First-principles data

alpha-quartz SiO2, C–Cu defect pair (C_{O}–Cu_{i}), charge-state-specific ground-state geometry by DFT-HSE06 (remark: the spin is unsure; not checked against measurements) -> (0/1+) defect level above the top of the valence band 3.09 eV, pressure coefficient of ε(+1/0) − EV 52 meV/GPa, pressure derivative of the (+1/0) level depth below the conduction-band minimum 53 meV/GPa
HfZrO4 in Pc, Y on Zr's site next to a vacancy of O, on the O site with 1 Hf + 2 Zr neighbours at a mean 2.11 Å, net spin 0 μB at charge -1 and 1 μB at charge -2, in a metastable form at charge -1 by HISS (remark: one charge is never the lowest (negative U); the pair isn't bound at some charges; this method missed its lab check) -> (2-/1-) defect level above the top of the valence band 6.06 eV, (2-/1-) defect level below the bottom of the conduction band 0.44 eV
triclinic Ge4 S3 Se1 in P-1, B at an interstitial site (B_{i}), ordered alloy by DFT-HSE06 (remark: a lower state may be missing; this method missed its lab check) -> (1+/3+) defect level above the top of the valence band 0.42 eV, (1+/3+) defect level below the bottom of the conduction band 1.22 eV, (3-/2-) defect level above the top of the valence band 1.13 eV, (3-/2-) defect level below the bottom of the conduction band 0.50 eV
baddeleyite-type HfO2, C substituting for O (C_{O}), at the 4e position, surrounded by 3 hafnium and 1 oxygen atoms averaging 2.19 Å away by r2SCAN with HSE06 band edges (remark: an unsure finite-size correction; the host's gap may be too narrow) -> (4+/6+) defect level above the top of the valence band 1.95 eV, (4+/6+) defect level below the bottom of the conduction band 3.74 eV
orthorhombic C1 N4 Si2 in Aea2, H substituting for N (H_{N}), at the 8b Wyckoff position with 1 C nearest neighbours, average distance 1.21 Å by DFT-HSE06 (remark: a charge may not be stable; the carriers may be the host's own; the host's gap may be too narrow) -> (3-/2-) defect level above the top of the valence band 5.64 eV, (3-/2-) defect level below the bottom of the conduction band 0.14 eV
monoclinic As2 Se3 in C2/m, Ag at an interstitial site (Ag_{i}) by r2SCAN+rVV10 with HSE06 band edges (remark: a lower state may be missing; less sure for a partly filled d or f shell; this method missed its lab check) -> (1-/1+) defect level above the top of the valence band 0.83 eV, (1-/1+) defect level below the bottom of the conduction band 0.23 eV
c-BN, Ni substituting for B (Ni_{B}), net spin moment: 3 μB for charge 0, 2 μB for charge -1 by DFT-r2SCAN (remark: this method missed its lab check) -> (1-/0) defect level above the top of the valence band 2.42 eV, (1-/0) defect level below the bottom of the conduction band 2.57 eV
cubic Sc2O3 in Ia-3, interstitial K by DD-RSH-CAM (remark: the carriers may be the host's own; a lower state may be missing; the host's gap may be too wide; this method missed its lab check) -> (0/1+) defect level above the top of the valence band 5.86 eV, (0/1+) defect level below the bottom of the conduction band 1.42 eV
interstitial Zn in amorphous SiBCN containing 8% H, averaged over the lowest-energy site in each cell by DD-PBE0 on r2SCAN geometries (remark: not checked against measurements; the glass is a bond-switching model; the guest binds to a flaw of the glass in some cells; charge or spin leaves the guest in some cells; a charge between them is left out, as it didn't stay on the guest) -> (0/2+) defect level above the top of the valence band 1.22 eV
cubic S3 Se1 Zn4 in P-43m, Sn substituting for S (Sn_{S}), ordered alloy by DD-RSH-CAM -> (1-/0) defect level above the top of the valence band 2.67 eV, (1-/0) defect level below the bottom of the conduction band 1.04 eV, (2-/1-) defect level above the top of the valence band 3.28 eV, (2-/1-) defect level below the bottom of the conduction band 0.43 eV
orthorhombic Mg1 O2 Zn1 in Pmc21, N substituting for O (N_{O}), ordered alloy structure, 2a position with a local environment of 2 Mg and 2 Zn, site–neighbour distances averaging 1.98 Å by r2SCAN with HSE06 band edges (remark: an unsure finite-size correction; the host's gap may be too narrow; this method missed its lab check) -> (1+/3+) defect level above the top of the valence band 0.71 eV, (1+/3+) defect level below the bottom of the conduction band 3.16 eV
argutite (GeO2), Fe substituting for Ge (Fe_{Ge}), net spin moment: 3 μB for charge +1, 2 μB for charge 0 by DFT-HSE06 -> (0/1+) defect level above the top of the valence band 0.20 eV, (0/1+) defect level below the bottom of the conduction band 3.58 eV